Simulation summary

At the r²SCAN level, tetragonal Ti₂TaBa₃O₉ (No. 123) ((001) biaxial strain, ε = -2%) shows a lattice parameter along the a axis of 3.953 Å, a cell length c of 12.36 Å, a mass per unit volume of 7.160 g cm⁻³, an average distance from each atom to its closest neighbor of 2.140 Å, a smallest first-neighbour distance of tantalum of 1.977 Å and a longest center-to-vertex distance in the Ta coordination polyhedron of 2.008 Å.
At the PET-OMAD-S (machine-learned potential) level, HfMo2N3 (P-3m1) shows a C44 of 162.7 GPa, a Poisson's ratio (Voigt–Reuss–Hill average) of 0.339, a longitudinal sound speed in the polycrystalline material of 6.547 km s⁻¹, a shear sound speed (polycrystalline) of 3.234 km s⁻¹ and an elastic Debye temperature θ_D of 495.7 K.
According to PET-OMat-S (machine-learned potential), rhombohedral AlScN₂ (No. 166) ((112̄0) biaxial strain, ε = +1%) has a cell volume per atom of 10.1 Å³ per atom.
According to GGA-PBEsol, In4AlAs5 (I-4m2) has a computed bandgap energy of 0.00 eV.